Task: estimate the vdW-DF2 result for the neutral platinum vacancy in MgZr2Pt2 (P4/mbm, No. 127) (relative to the pure elements, supercell of 30 atoms) (remark: doubtful: it includes the strain energy of another functional's geometry).
Answer: defect formation energy 2.39 eV

Task: estimate the DFT (r2SCAN) result for the neutral tantalum vacancy (site 3 of 4) in Ta8Nb5 (P-1, No. 2) (26-atom cell, Ta-rich growth conditions).
Answer: defect formation energy 3.34 eV

Task: estimate the rev-vdW-DF2 result for a neutral Hf vacancy in HfSbSe4 (C2/m) (36-atom cell, from the pure elements) (remark: doubtful: it includes the strain energy of another functional's geometry).
Answer: defect formation energy 7.39 eV

Q: What does PBEsol+D3(BJ) give for the neutral mercury vacancy (4-fold site) in Hg2TeBr3 (P2_1/c, No. 14) (relative to the pure elements, supercell of 24 atoms) (remark: doubtful: it includes the strain energy of another functional's geometry)?
A: The defect formation energy is 1.96 eV.

Task: estimate the DFT (r2SCAN) result for a neutral Pt-on-Ti antisite (site 1 of 4) in Ti4Pt4GeSi3 (R3m) (36-atom cell, from the pure elements).
Answer: defect formation energy 4.27 eV

Q: What does PET-MAD-S 1.6 (machine-learned potential) give for neutral antisite germanium on the tin sublattice in Sn2SiGe3 (I-4m2, No. 119) (relative to the pure elements, supercell of 30 atoms)?
A: The defect formation energy is -0.04 eV.

Task: estimate the DFT (PBEsol) result for the neutral chlorine vacancy (next to 1 Cs, 3 K and 2 Rb) in CsRbK2Cl4 (P2/m, No. 10) (relative to the pure elements, supercell of 32 atoms).
Answer: defect formation energy 4.40 eV

Q: What does PET-MAD-S 1.6 (machine-learned potential) give for a neutral Si interstitial in La3Pt2Si4 (C2/m) (27-atom cell, from the pure elements)?
A: The defect formation energy is 1.47 eV.